Computed values

compound & space group & system & functional & thermopower S with 1e+18 carriers/cm³ at 600 K [uV/K] & thermopower S with 1e+19 carriers/cm³ at 600 K [uV/K] & thermopower S with 1e+20 carriers/cm³ at 600 K [uV/K] & thermopower S with 1e+21 carriers/cm³ at 600 K [uV/K] \\
\hline
BaCdAsF & P4/nmm & p-type transport & r2SCAN+SOC & 606 & 410 & 224 & 83 \\